DFT results

| Compound | Symmetry | Case | Theory | Remark | Result | experimental value |
|---|---|---|---|---|---|---|
| WTaTe4 | P-6m2 | - | WC | - | density of states within about 0.4 eV of the Fermi level 0.440 states/eV per atom | - |
| K2SnGeSb2 | P3m1 | In dopant on a Sn site (site 1 of 2), substitution level 1/8 | r²SCAN+D3(BJ) | doubtful | net spin moment of the cell 0.000 μB; largest spin moment on one atom 0.000 μB | - |
| Cd2PCl | - | (11-20)-oriented slab, ca. 9 Å thick, in the ordered crystal's own setting, outermost P sites occupied by Bi | HSE06@PBE | - | calculated smallest direct gap 1.352 eV | - |
| wurtzite AlN | P6_3mc | - | PBEsol | - | lattice constant a 3.113 Å; lattice constant c 4.982 Å | a = 3.11, c = 4.98 Å (wurtzite, 300 K) |